Relaxed structures from a DFT study of interstitial Cr in Zn4SeS3 (P-43m)

They can include metastable forms and reference structures, such as a clean host or a free molecule. Learned potentials proposed many of the starting structures, and made any amorphous part.

A periodic cell (CrS18Se6Zn24, atomic moments summing to 3.3 μB), relaxed in r2SCAN with forces of up to 0.14 eV/Å left:
49
Lattice="-5.4591 -5.4591 5.4591 -5.4591 5.4591 5.4591 -5.4591 0 -10.9182" pbc="T T T"
Zn -6.828 1.387 -6.906
S -8.339 -2.884 -5.799
Se -5.547 -0.064 -5.483
S -8.173 2.731 -5.526
Zn -7.136 -1.655 -4.321
Zn -9.555 1.461 -4.171
Zn -9.497 -4.058 -4.135
Zn -4.154 1.317 -4.079
Zn -12.287 4.074 -4.07
S -10.908 -2.747 -2.799
S -10.914 2.743 -2.773
S -2.742 0.015 -2.732
S -8.379 0.271 -2.569
Cr -6.782 -1.348 -1.984
Zn -12.285 1.321 -1.551
Zn -9.613 -1.382 -1.433
Zn -6.889 1.562 -1.363
Zn -9.556 4.077 -1.417
Zn -3.915 -1.414 -1.329
S -8.246 -2.764 -0.05
Se -10.977 0.005 0.004
Se -5.464 0.022 -0.023
S -8.216 2.809 0.048
Zn -6.898 -1.433 1.345
Zn -9.481 1.355 1.331
Zn -12.36 -1.408 1.38
Zn -4.028 1.452 1.38
Zn -6.863 4.057 1.458
S -5.498 -2.761 2.619
S -10.928 -2.716 2.691
S -13.676 -0.007 2.696
S -8.161 -0.036 2.687
S -2.725 0.022 2.665
S -5.459 2.703 2.728
S -10.629 2.5 2.966
Zn -4.12 -1.387 3.88
Zn -6.843 -4.061 4.017
Zn -9.524 -1.392 4.009
Zn -6.856 1.36 4.042
Zn -12.325 1.296 4.06
S -8.191 -2.739 5.387
Se -5.434 -0.042 5.405
Se -5.463 5.443 5.408
Se -10.926 -0.079 5.479
S -8.107 2.691 5.508
Zn -6.85 -1.445 6.78
Zn -9.516 1.366 6.806
S -8.184 -0.069 8.089
Zn -9.51 -1.399 9.475

A periodic cell (CrS18Se6Zn24, charge -1, atomic moments summing to 4 μB), relaxed in r2SCAN with forces of up to 0.22 eV/Å left:
49
Lattice="-5.4591 -5.4591 5.4591 -5.4591 5.4591 5.4591 -5.4591 0 -10.9182" pbc="T T T"
S -8.153 0.113 -8.219
Zn -6.862 1.462 -6.862
Zn -9.536 4.004 -6.836
Se -5.477 -0.006 -5.482
Se -10.922 5.433 -5.452
S -8.146 -2.763 -5.355
S -8.195 2.702 -5.409
Zn -9.499 -4.113 -4.057
Zn -9.544 1.335 -4.091
Zn -6.883 -1.366 -4.039
Zn -12.381 3.983 -3.99
S -10.878 -2.773 -2.765
S -2.74 0.044 -2.837
S -5.505 -2.714 -2.743
S -8.189 0.016 -2.709
S -10.831 2.698 -2.714
S -5.452 2.728 -2.719
S -13.46 -0.282 -2.617
Zn -4.034 -1.337 -1.582
Zn -9.544 -1.406 -1.465
Zn -6.855 1.402 -1.39
Zn -9.489 4.058 -1.401
Zn -12.242 1.381 -1.321
S -8.238 -2.734 -0.079
Se -10.859 -0.034 0.045
Se -5.466 -0.05 -0.004
S -8.166 2.747 0.006
Cr -4.798 -2.864 0.648
Zn -9.553 -4.026 1.347
Zn -12.316 -1.425 1.406
Zn -7.102 -1.318 1.381
Zn -4.058 1.43 1.384
Zn -9.542 1.478 1.393
Zn -6.804 4.106 1.354
S -13.62 -0.028 2.732
S -8.28 0.087 2.734
S -5.45 2.732 2.684
S -5.837 -2.592 2.81
Zn -3.87 -1.63 3.79
Zn -6.769 1.332 4.004
Zn -6.934 -4.123 4.095
Zn -9.553 -1.353 4.083
Zn -12.292 1.331 4.079
S -8.038 2.858 5.171
S -8.228 -2.731 5.438
Se -5.354 -0.089 5.354
Se -10.837 0.069 5.519
Zn -6.771 -1.46 6.751
Zn -8.546 1.915 7.808

A periodic cell (CrS18Se6Zn24, charge -1, atomic moments summing to 4 μB), relaxed in r2SCAN with forces of up to 0.11 eV/Å left:
49
Lattice="-5.4591 -5.4591 5.4591 -5.4591 5.4591 5.4591 -5.4591 0 -10.9182" pbc="T T T"
Zn -6.944 1.407 -6.767
Zn -9.625 -1.549 -6.732
Se -10.909 5.388 -5.46
S -8.192 -2.76 -5.358
Se -5.487 -0.037 -5.45
S -8.273 2.686 -5.34
Zn -9.495 -4.141 -4.018
Zn -6.869 -1.409 -4.011
Zn -9.571 1.325 -4.012
Zn -4.1 1.363 -4.048
Zn -12.479 -1.361 -3.895
S -2.785 -0.063 -2.761
S -5.514 2.694 -2.757
S -5.486 -2.756 -2.694
S -8.172 -0.007 -2.687
S -10.913 2.699 -2.694
S -10.713 -2.742 -2.606
S -13.736 0.165 -2.635
Zn -6.876 -4.087 -1.354
Zn -4.078 -1.422 -1.385
Zn -12.343 1.447 -1.36
Zn -6.86 1.388 -1.371
Zn -9.534 4.044 -1.395
Zn -9.422 -1.369 -1.292
Se -10.95 -0.015 0.015
Se -5.467 -0.019 0.025
S -8.225 2.703 -0.007
S -8.17 -2.763 0.079
Zn -12.36 -1.438 1.385
Zn -6.875 -1.389 1.448
Zn -9.565 1.402 1.395
Zn -6.896 4.009 1.399
Zn -4.158 1.445 1.466
Cr -1.516 1.484 1.497
S -8.24 0.013 2.71
S -5.54 -2.76 2.753
S -2.822 -0.238 2.82
S -13.62 -0.049 2.775
S -5.613 2.698 2.781
Zn -3.259 3.214 3.239
Zn -6.892 -4.164 4.022
Zn -9.622 -1.365 3.958
Zn -6.912 1.343 4.108
S -8.292 -2.739 5.224
Se -5.551 -0.08 5.541
Se -10.937 -0.028 5.491
S -8.236 2.702 5.462
Zn -9.562 1.435 6.889
Zn -6.868 3.981 6.87

A periodic cell (CrS18Se6Zn24, charge +2, atomic moments summing to 3.4 μB), relaxed in r2SCAN with forces of up to 0.13 eV/Å left:
49
Lattice="-5.4591 -5.4591 5.4591 -5.4591 5.4591 5.4591 -5.4591 0 -10.9182" pbc="T T T"
Zn -6.924 1.382 -6.855
Se -5.459 -0.07 -5.46
S -8.255 -2.71 -5.448
Se -10.926 0.02 -5.389
S -8.201 2.725 -5.42
Se -10.943 5.421 -5.426
Zn -9.618 -4.031 -4.06
Zn -7.085 -1.251 -3.983
Zn -9.562 1.445 -3.999
S -2.693 0.003 -2.752
S -10.96 -2.73 -2.677
S -8.255 0.081 -2.635
S -10.959 2.755 -2.551
Zn -6.821 -4.009 -1.457
Zn -12.585 1.284 -1.48
Zn -9.298 4.204 -1.506
Zn -9.54 -1.409 -1.388
Zn -4.006 -1.382 -1.446
Zn -6.776 1.424 -1.405
S -8.186 -2.736 -0.04
Se -5.445 -0.038 -0.038
Se -10.923 0.097 -0.001
Cr -10.902 2.735 0
S -8.143 2.747 -0.012
Zn -9.466 -4.073 1.402
Zn -6.811 -1.454 1.369
Zn -12.306 -1.407 1.389
Zn -1.467 -1.375 1.437
Zn -4.074 1.382 1.38
Zn -6.798 4.101 1.406
Zn -9.266 1.259 1.485
S -10.881 2.751 2.549
S -13.586 0.092 2.629
S -5.457 -2.755 2.741
S -10.886 -2.726 2.679
S -5.468 2.706 2.713
S -8.076 -0.087 2.795
S -2.776 0.004 2.751
Zn -6.853 -4.073 4.073
Zn -9.503 -1.438 4.071
Zn -4.132 -1.36 4.052
Zn -6.822 1.42 4.1
Zn -4.113 4.006 4.085
Se -10.918 0.017 5.386
S -8.19 -2.761 5.461
S -8.192 2.731 5.457
Zn -9.558 1.417 6.813
Zn -6.878 -1.435 6.853
S -8.301 -0.079 8.128

A periodic cell (CrS18Se6Zn24, charge +1, atomic moments summing to 3.9 μB), relaxed in r2SCAN:
49
Lattice="-5.4591 -5.4591 5.4591 -5.4591 5.4591 5.4591 -5.4591 0 -10.9182" pbc="T T T"
Se -5.447 -0.003 -10.875
Zn -6.864 -1.391 -9.493
S -8.174 0.007 -8.161
Zn -9.5 -1.372 -6.825
Zn -6.853 1.417 -6.841
S -8.202 2.734 -5.461
S -8.192 -2.715 -5.439
Se -10.906 0.022 -5.447
Se -5.478 -0.008 -5.45
Zn -9.513 -4.037 -4.042
Zn -6.879 -1.388 -4.039
Zn -12.238 -1.306 -3.954
Zn -9.522 1.422 -4.045
S -2.682 -0.032 -2.752
S -10.905 -2.724 -2.699
S -5.467 -2.718 -2.725
S -13.653 0.031 -2.697
S -8.206 0.006 -2.721
S -10.923 2.738 -2.719
Zn -6.862 -4.047 -1.408
Zn -4.065 -1.461 -1.379
Zn -14.978 -1.374 -1.381
Zn -9.532 -1.374 -1.382
Zn -12.317 1.432 -1.374
Zn -6.938 1.404 -1.389
Cr -4.039 1.448 -1.388
Zn -9.54 4.07 -1.395
S -8.181 -2.708 -0.007
Se -10.921 0.02 0.011
S -8.21 2.74 0.008
Se -5.514 -0.041 0.072
Zn -9.517 -4.05 1.301
Zn -12.404 -1.319 1.346
Zn -9.533 1.415 1.408
Zn -6.803 3.994 1.353
Zn -6.941 -1.456 1.499
Zn -4.05 1.407 1.499
S -10.967 -2.669 2.7
S -5.435 -2.699 2.746
S -8.181 0.048 2.746
S -13.666 0.017 2.757
S -5.455 2.744 2.761
Zn -6.734 -4.041 4.092
Zn -9.523 -1.264 4.079
Zn -6.844 1.421 4.098
S -8.139 -2.661 5.533
Se -10.938 0.04 5.488
S -8.182 2.736 5.484
Zn -9.508 1.416 6.877

A periodic cell (CrS18Se6Zn24, atomic moments summing to 3.3 μB), relaxed in r2SCAN with forces of up to 0.19 eV/Å left:
49
Lattice="-5.4591 -5.4591 5.4591 -5.4591 5.4591 5.4591 -5.4591 0 -10.9182" pbc="T T T"
Zn -6.832 1.389 -6.971
S -8.373 2.611 -5.78
S -8.181 -2.649 -5.519
Se -5.48 0.045 -5.47
Zn -9.593 -3.801 -4.071
Zn -6.875 -1.345 -4.072
Zn -9.513 1.443 -4.123
S -5.435 -2.658 -2.782
S -2.615 -0.059 -2.779
S -10.909 2.745 -2.768
S -10.977 -2.587 -2.724
S -8.208 0.042 -2.748
S -5.028 2.391 -2.42
Zn -4.015 -1.375 -1.453
Zn -9.538 4.122 -1.46
Zn -6.828 -3.908 -1.417
Zn -9.565 -1.302 -1.361
Zn -12.293 1.418 -1.418
Zn -6.854 1.309 -1.333
S -8.217 2.737 -0.089
S -8.184 -2.646 0.003
Se -5.429 -0.08 0.024
Se -16.297 0.023 -0.032
Se -11.043 -0.038 0.066
Cr -13.637 -0.761 0.776
Zn -9.368 -4.145 1.31
Zn -9.582 1.416 1.323
Zn -4.019 1.387 1.327
Zn -6.842 4.04 1.262
Zn -6.864 -1.389 1.44
Zn -12.093 -1.994 2.007
S -2.696 -0.018 2.638
S -5.504 2.691 2.57
S -5.443 -2.723 2.707
S -8.207 0.046 2.682
S -13.84 0.333 2.856
Zn -6.824 -4.059 4.019
Zn -4.055 -1.345 3.994
Zn -6.854 1.418 3.995
Zn -9.372 -1.347 4.124
Se -10.916 0.038 5.368
Se -5.462 0.031 5.394
S -8.155 2.751 5.399
S -8.084 -2.729 5.487
Zn -6.855 -1.298 6.832
Zn -9.529 1.454 6.773
Zn -6.816 4.058 6.795
S -8.211 0.082 8.116
Zn -9.608 -1.402 9.266

A periodic cell (CrS18Se6Zn24, charge -1, atomic moments summing to 4 μB), relaxed in r2SCAN with forces of up to 0.16 eV/Å left:
49
Lattice="-5.4591 -5.4591 5.4591 -5.4591 5.4591 5.4591 -5.4591 0 -10.9182" pbc="T T T"
Zn -7.02 1.528 -7.067
Se -5.538 0.046 -5.577
S -8.159 -2.716 -5.431
S -8.279 2.715 -5.42
Zn -6.819 -1.362 -4.098
Zn -9.559 1.322 -4.075
Zn -9.337 -4.162 -4.043
S -2.79 -0.099 -2.899
S -8.141 0.007 -2.753
S -10.907 2.727 -2.775
S -5.47 2.687 -2.837
S -10.613 -2.852 -2.639
Zn -9.404 -1.373 -1.391
Zn -4.095 -1.372 -1.423
Zn -6.806 1.379 -1.431
Zn -12.297 1.478 -1.405
Zn -9.563 4.079 -1.434
Se -10.922 -0.014 -0.06
S -8.218 2.699 -0.1
S -8.116 -2.743 -0.003
Se -5.383 0.077 0.019
Se -0.089 0.064 0.027
Zn -9.547 -4.087 1.28
Zn -12.31 -1.464 1.317
Zn -6.817 -1.341 1.336
Zn -9.539 1.411 1.337
Zn -6.879 3.99 1.29
Zn -3.875 1.56 1.527
S -8.203 0.022 2.634
S -5.493 -2.718 2.659
S -2.773 -0.157 2.73
S -13.552 -0.097 2.728
S -10.92 2.732 2.69
S -5.585 2.729 2.728
Zn -6.914 -4.168 3.792
Zn -9.55 -1.383 3.885
Zn -6.879 1.333 4.048
Zn -12.285 1.383 4.032
Zn -4.121 -1.423 4.098
Zn -4.198 4.065 4.11
S -8.309 -2.873 5.079
Se -10.886 -0.036 5.416
S -8.207 2.729 5.379
Se -5.55 -0.052 5.5
Cr -6.108 -2.565 6.058
Zn -9.536 1.461 6.79
Zn -6.904 4 6.838
Zn -7.835 -1.967 7.79
S -8.353 0.237 8.322

A periodic cell (CrS18Se6Zn24, charge -1, atomic moments summing to 4 μB), relaxed in r2SCAN with forces of up to 0.14 eV/Å left:
49
Lattice="-5.4591 -5.4591 5.4591 -5.4591 5.4591 5.4591 -5.4591 0 -10.9182" pbc="T T T"
Se -5.514 0.001 -10.813
Cr -6.214 0.534 -8.066
Zn -7.706 2.398 -7.231
Zn -9.565 -1.56 -6.795
Se -10.852 0.025 -5.489
Se -5.529 0.078 -5.545
S -8.124 -2.773 -5.427
S -8.289 2.961 -5.111
Zn -12.267 -1.376 -4.073
Zn -6.783 -1.369 -4.09
Zn -9.362 -4.086 -4.032
Zn -9.445 1.329 -3.992
S -10.735 -2.636 -2.788
S -5.443 -2.719 -2.713
S -13.642 0.03 -2.715
S -8.091 -0.019 -2.688
S -2.798 -0.009 -2.719
S -10.873 2.632 -2.692
S -5.411 2.695 -2.67
Zn -9.41 -1.404 -1.35
Zn -12.292 1.36 -1.367
Zn -6.801 -4.015 -1.334
Zn -4.121 -1.35 -1.331
Zn -6.777 1.347 -1.313
Zn -9.551 4.059 -1.336
Se -10.88 -0.038 0.03
S -8.199 2.71 -0.011
S -8.135 -2.724 0.06
Se -5.339 0.101 0.148
Zn -9.542 -4.083 1.357
Zn -6.772 -1.364 1.41
Zn -9.509 1.413 1.414
Zn -6.941 4.074 1.397
Zn -12.218 -1.342 1.575
Zn -3.634 1.661 1.852
S -2.864 -0.532 2.54
S -8.206 -0.046 2.699
S -5.593 2.776 2.729
S -5.53 -2.826 2.771
S -13.598 0.023 2.856
Zn -6.861 1.327 3.979
Zn -4.161 4.103 4.042
Zn -6.928 -4.119 4.09
Zn -9.497 -1.418 4.087
S -8.247 2.578 5.334
S -8.136 -2.688 5.435
Se -10.917 -0.026 5.49
Zn -6.858 3.705 6.744
Zn -9.534 1.411 6.892

A periodic cell (CrS18Se6Zn24, atomic moments summing to 3.3 μB), relaxed in r2SCAN with forces of up to 0.20 eV/Å left:
49
Lattice="-5.4591 -5.4591 5.4591 -5.4591 5.4591 5.4591 -5.4591 0 -10.9182" pbc="T T T"
Zn -6.802 -1.287 -9.569
S -8.16 0.053 -8.185
Zn -9.489 -1.334 -6.862
Zn -6.852 1.441 -6.806
Se -10.887 0.051 -5.464
S -8.188 -2.644 -5.416
Se -5.444 0.027 -5.406
S -7.985 2.608 -5.139
Zn -9.531 -4.047 -4.064
Zn -12.287 -1.334 -4.009
Zn -6.863 -1.34 -4.005
Zn -9.545 1.395 -3.961
S -13.437 0.354 -2.877
S -10.912 -2.715 -2.705
S -5.462 -2.707 -2.716
S -8.217 -0.012 -2.651
S -2.706 0.054 -2.696
S -10.84 2.891 -2.749
S -5.399 2.701 -2.568
Zn -4.043 -1.376 -1.441
Zn -12.226 1.679 -1.403
Zn -9.498 4.169 -1.378
Zn -6.838 -3.993 -1.331
Zn -9.543 -1.402 -1.345
Zn -6.888 1.385 -1.336
Cr -13.544 -0.786 -0.817
Se -16.234 -0.046 -0.093
Se -5.478 -0.069 -0.026
Se -10.984 0.027 0.02
S -8.269 2.74 -0.035
S -8.212 -2.708 0.056
Zn -4.061 1.328 1.332
Zn -6.986 4.122 1.334
Zn -6.89 -1.371 1.444
Zn -9.542 1.421 1.43
Zn -9.525 -4.036 1.457
Zn -12.219 -1.399 1.654
S -5.865 2.417 2.434
S -5.475 -2.654 2.778
S -8.29 -0.047 2.761
S -13.609 0.088 2.789
Zn -4.252 3.487 3.463
Zn -6.79 -4.046 4.132
Zn -7.002 1.321 4.138
Zn -9.514 -1.402 4.19
S -8.182 2.822 5.447
S -8.148 -2.715 5.537
Se -10.913 0.049 5.536
Zn -9.546 1.565 6.864

A periodic cell (CrS18Se6Zn24, charge -2, atomic moments summing to 3.3 μB), relaxed in r2SCAN with forces of up to 0.11 eV/Å left:
49
Lattice="-5.4591 -5.4591 5.4591 -5.4591 5.4591 5.4591 -5.4591 0 -10.9182" pbc="T T T"
Zn -7.214 1.756 -7.154
Zn -9.567 -1.364 -6.738
Se -5.543 0.144 -5.53
Se -10.953 -5.394 -5.413
S -8.142 -2.649 -5.368
Se -10.992 -0.065 -5.315
S -8.102 2.706 -5.164
Zn -12.281 4.048 -4.064
Zn -9.51 -4.025 -4.032
Zn -6.787 -1.282 -4.049
Zn -9.549 1.355 -4.007
Zn -12.759 -1.8 -3.576
S -2.734 0.024 -2.781
S -13.47 0.355 -2.754
S -10.741 -2.685 -2.652
S -5.431 -2.689 -2.734
S -8.149 0.016 -2.655
S -10.811 2.84 -2.715
Zn -4.033 -1.367 -1.428
Zn -9.534 4.216 -1.36
Zn -6.791 -3.988 -1.336
Zn -9.45 -1.361 -1.318
Zn -6.839 1.417 -1.349
Zn -12.205 1.631 -1.348
Cr -14.035 -0.546 -0.588
S -8.234 2.784 -0.052
Se -10.908 0.04 0.043
Se -5.406 -0.001 -0.013
S -8.127 -2.691 0.072
Zn -9.546 -4.053 1.358
Zn -6.814 -1.328 1.44
Zn -9.485 1.445 1.407
Zn -3.88 1.425 1.419
Zn -6.906 4.092 1.354
Zn -12.233 -1.372 1.559
S -5.813 2.419 2.461
S -5.449 -2.678 2.749
S -2.752 -0.163 2.746
S -8.241 -0.011 2.734
S -10.863 -2.742 2.8
S -13.57 0.087 2.803
Zn -3.876 3.28 3.306
Zn -6.814 -4.072 4.003
Zn -9.516 -1.384 4.082
Zn -6.872 1.288 4.156
S -8.154 -2.745 5.307
S -8.164 2.772 5.406
Se -10.863 0.041 5.522
Zn -9.469 1.537 6.888

A periodic cell (CrS36Se12Zn48, charge +2, atomic moments summing to 3.4 μB), relaxed in r2SCAN:
97
Lattice="5.4591 10.9182 5.4591 5.4591 5.4591 -10.9182 -5.4591 10.9182 -5.4591" pbc="T T T"
Zn 1.278 17.981 -14.803
S 2.727 10.924 -13.648
S 0.013 13.648 -13.632
Zn 4.046 12.27 -12.283
Zn 1.385 14.975 -12.307
Zn 4.014 23.212 -12.294
S 2.741 8.182 -10.922
Se 0.005 10.93 -10.919
Se 5.465 10.907 -10.885
S 2.757 13.675 -10.938
Se 0.015 16.42 -10.938
S 2.741 19.119 -10.913
Zn 1.442 12.324 -9.567
Zn -1.415 15.025 -9.583
Zn 3.997 9.558 -9.521
Zn 6.853 12.339 -9.501
Zn 4.07 15.003 -9.507
Zn 1.407 17.8 -9.505
Zn 4.07 20.459 -9.51
Zn 6.851 23.237 -9.496
S 0.085 13.755 -8.291
S 2.742 5.463 -8.204
S 8.168 10.914 -8.187
S 2.702 10.952 -8.163
S 5.464 13.673 -8.18
S 2.753 16.417 -8.19
S 5.468 19.122 -8.199
S 2.734 21.852 -8.189
S 5.368 8.295 -8.087
S -2.728 10.931 -8.139
Zn -1.275 12.522 -7.028
Zn 1.389 9.502 -6.884
Zn 4.066 12.35 -6.851
Zn 1.453 15.027 -6.857
Zn 6.865 15.002 -6.85
Zn 4.075 17.814 -6.857
Zn 6.852 20.433 -6.865
Zn 1.405 20.46 -6.86
Zn 4.05 23.234 -6.858
Zn 4 6.858 -6.824
Zn 6.871 9.57 -6.787
Se 0.004 5.467 -5.471
S -2.72 8.244 -5.464
Se -5.354 10.931 -5.452
Cr -2.728 10.916 -5.462
Se -0.1 10.93 -5.465
S -2.734 13.632 -5.461
S 2.702 13.645 -5.453
Se -0.016 16.367 -5.491
Se 5.446 16.384 -5.462
S 2.728 19.129 -5.455
S 2.702 8.223 -5.44
Se 5.454 10.966 -5.433
S 8.213 13.684 -5.45
Zn 1.431 6.823 -4.073
Zn 4.064 9.548 -4.051
Zn 4.053 14.981 -4.065
Zn 1.414 17.742 -4.121
Zn 6.858 17.762 -4.078
Zn 4.083 20.43 -4.075
Zn 6.875 12.345 -4.046
Zn 1.381 12.36 -4.024
Zn -1.386 15.011 -4.039
Zn 9.541 14.96 -4.022
Zn -1.262 9.355 -3.877
S -2.725 10.937 -2.776
S -0.088 19.028 -2.825
S 0.001 2.754 -2.744
S 2.748 5.454 -2.725
S 5.461 8.215 -2.731
S 2.714 10.944 -2.74
S -0.004 13.681 -2.715
S 5.453 13.661 -2.736
S 2.727 16.395 -2.74
S 5.463 19.107 -2.741
S 0.088 8.113 -2.633
Zn 1.26 20.263 -1.575
Zn 1.368 4.09 -1.425
Zn 4.066 6.889 -1.412
Zn 1.444 9.559 -1.356
Zn 4.058 12.343 -1.406
Zn -1.373 12.351 -1.379
Zn 1.414 15.009 -1.387
Zn 6.851 14.976 -1.421
Zn 4.08 17.765 -1.431
S 2.728 8.188 0.005
Se 0.004 10.935 0.006
Se 5.463 10.941 -0.004
S 2.727 13.662 -0.002
S 8.184 13.655 -0.007
Se 0.008 16.402 0.004
Zn 4.022 9.562 1.359
Zn 1.412 12.33 1.408
Zn 6.842 12.352 1.385
Zn 4.047 14.991 1.379
S 2.752 10.94 2.75
Zn 4.079 12.362 4.037

A periodic cell (CrS36Se12Zn48, atomic moments summing to 3.3 μB), relaxed in r2SCAN:
97
Lattice="5.4591 10.9182 5.4591 5.4591 5.4591 -10.9182 -5.4591 10.9182 -5.4591" pbc="T T T"
S 2.746 21.822 -13.62
Zn 1.343 15.001 -12.439
Zn 4.062 23.232 -12.291
S 2.589 13.494 -11.21
Se 5.45 5.486 -10.912
S 2.73 8.209 -10.915
Se -0.002 10.909 -10.895
Se 5.451 10.951 -10.924
Se 5.383 16.303 -10.907
Se 0.027 16.372 -10.928
S 2.735 19.112 -10.936
Se 5.455 21.816 -10.914
Zn 3.8 14.727 -9.752
Zn 1.357 17.861 -9.553
Zn 4.067 9.538 -9.525
Zn 1.422 12.346 -9.538
Zn -1.4 14.998 -9.524
Zn 6.782 17.717 -9.511
Zn 4.038 20.434 -9.519
S 2.736 5.478 -8.165
S -0.004 8.196 -8.162
S 5.454 8.213 -8.184
S 2.73 10.928 -8.201
S 0.006 13.665 -8.208
S 8.198 16.404 -8.169
S 5.453 19.126 -8.178
S 2.725 21.82 -8.161
S 5.417 24.539 -8.221
S -2.738 10.957 -8.142
S 5.754 13.451 -7.95
S 2.537 16.683 -7.948
Cr 4.149 15.068 -7.421
Zn 1.397 9.536 -6.858
Zn -1.392 12.358 -6.851
Zn 6.857 20.453 -6.859
Zn 4.078 6.875 -6.84
Zn 6.851 9.535 -6.848
Zn 4.08 12.234 -6.835
Zn 1.313 15.014 -6.842
Zn 7.024 14.98 -6.765
Zn 4.043 17.961 -6.751
Zn 1.383 20.449 -6.821
Zn 4.061 23.223 -6.838
S 2.735 2.742 -5.461
S 2.718 8.192 -5.468
Se -0.002 10.938 -5.463
S -2.73 13.671 -5.456
S 2.736 13.667 -5.465
Se 5.454 10.871 -5.391
S 8.248 13.624 -5.362
Se -0.045 16.381 -5.386
Se 5.479 16.409 -5.432
S 2.694 19.19 -5.338
Zn 1.411 6.848 -4.067
Zn -1.408 9.522 -4.077
Zn -4.07 12.354 -4.07
Zn 4.019 9.497 -4.024
Zn 1.397 12.313 -4.044
Zn 6.856 12.304 -4.029
Zn -1.413 14.956 -4.01
Zn 4.059 14.989 -4.019
Zn 9.531 15.008 -4.037
Zn 1.373 17.788 -4.016
Zn 6.899 17.828 -4.012
Zn 4.06 20.487 -3.991
S 0.01 8.193 -2.771
S -2.738 10.941 -2.769
S 0.017 2.744 -2.73
S 2.744 5.473 -2.719
S 5.434 8.217 -2.702
S 2.709 10.92 -2.722
S 0 13.627 -2.719
S 5.447 13.644 -2.715
S 2.715 16.375 -2.707
S -0.021 19.128 -2.694
Zn -1.371 6.791 -1.535
Zn 1.402 4.086 -1.392
Zn 4.07 6.87 -1.37
Zn 1.369 9.532 -1.396
Zn -1.393 12.285 -1.395
Zn 4.033 12.307 -1.394
Zn 1.387 14.953 -1.391
Zn 6.851 14.977 -1.405
Zn 4.054 17.768 -1.383
Zn 1.393 20.458 -1.379
S 2.734 8.224 0.003
Se 5.45 10.945 0.022
S 2.685 13.598 0.008
Se 5.453 16.363 0.004
S 2.719 19.107 0
Zn 1.475 6.829 1.362
Zn 4.06 9.54 1.418
Zn 6.873 12.329 1.408
Zn 4.051 14.92 1.361
Zn 1.392 17.761 1.389
S 2.721 16.32 2.666
Zn 4.07 12.353 4.057

A periodic cell (CrS36Se12Zn48, charge -1, atomic moments summing to 4 μB), relaxed in r2SCAN:
97
Lattice="5.4591 10.9182 5.4591 5.4591 5.4591 -10.9182 -5.4591 10.9182 -5.4591" pbc="T T T"
Zn 1.312 17.768 -14.954
S 2.701 10.891 -13.584
S -0.033 13.64 -13.583
S 2.718 16.407 -13.6
Zn 4.042 12.299 -12.3
Zn 1.386 14.977 -12.297
Zn 4.04 17.801 -12.271
Zn 3.987 23.192 -12.256
S 2.734 8.186 -10.923
Se 5.45 10.923 -10.886
S 2.708 13.625 -10.916
Se -0.005 16.406 -10.913
Se 5.456 16.389 -10.899
S 2.72 19.127 -10.874
Se 5.467 21.841 -10.891
Zn 1.338 12.25 -9.569
Zn 4.029 9.513 -9.515
Zn 6.865 12.318 -9.497
Zn 4.055 14.949 -9.536
Zn -1.412 14.985 -9.537
Zn 1.388 17.786 -9.49
Zn 6.877 17.781 -9.497
Zn 4.07 20.456 -9.488
Zn 6.821 23.221 -9.411
S -2.6 11.311 -8.259
S 0.133 8.175 -8.178
S 5.417 8.197 -8.159
S 2.718 10.934 -8.191
S 0.095 13.737 -8.243
S 5.468 13.66 -8.177
S 2.759 16.375 -8.22
S 8.197 16.388 -8.172
S 5.486 19.119 -8.194
S 2.728 21.848 -8.169
S 8.135 10.887 -8.147
Zn 4.053 12.317 -6.881
Zn -1.292 12.566 -6.854
Zn 1.458 15.003 -6.873
Zn 4.093 17.767 -6.914
Zn 1.39 20.43 -6.877
Zn 4.02 6.856 -6.847
Zn 1.409 9.543 -6.839
Zn 6.819 9.492 -6.824
Zn 6.867 14.998 -6.839
Zn 6.811 20.454 -6.782
Zn 4.061 23.203 -6.775
Cr -2.987 10.399 -6.065
S 2.715 19.048 -5.588
S 2.71 2.792 -5.499
S 2.732 13.638 -5.469
Se -0.036 16.313 -5.502
Se 5.458 16.386 -5.45
S 2.715 8.198 -5.43
Se -0.036 10.945 -5.444
Se 5.441 10.93 -5.442
S -2.753 13.686 -5.395
S 8.174 13.661 -5.425
Se 5.342 21.726 -5.364
S -2.672 8.126 -5.215
Zn 1.402 17.703 -4.159
Zn 1.366 6.829 -4.085
Zn 4.075 14.942 -4.068
Zn 6.908 17.767 -4.063
Zn 4.04 9.525 -4.047
Zn 1.39 12.337 -4.038
Zn 6.866 12.318 -4.037
Zn -1.417 14.996 -4.003
Zn 9.556 14.985 -4.047
Zn -1.339 9.502 -3.903
Zn 3.808 20.233 -3.787
S 2.716 16.295 -2.759
S -0.223 18.938 -2.829
S -0.042 2.786 -2.712
S 2.703 5.445 -2.74
S 0.052 8.163 -2.659
S 5.423 8.186 -2.723
S 2.728 10.94 -2.711
S -0.018 13.65 -2.699
S 5.461 13.637 -2.719
S 8.196 16.366 -2.728
Zn 1.968 19.475 -2.308
Zn 3.974 17.899 -1.499
Zn 1.386 4.067 -1.378
Zn 4.031 6.841 -1.404
Zn 1.415 9.541 -1.371
Zn 4.08 12.318 -1.368
Zn 1.403 14.964 -1.38
Zn 6.821 15.023 -1.408
S 2.713 8.182 -0.007
Se 5.482 10.921 0.031
S 2.736 13.647 0.018
Se 5.391 16.415 -0.046
Se 0.009 21.798 -0.021
Zn 4.029 9.526 1.392
Zn 6.82 12.451 1.387
Zn 4.041 15.026 1.406
Zn 4.092 12.316 4.089
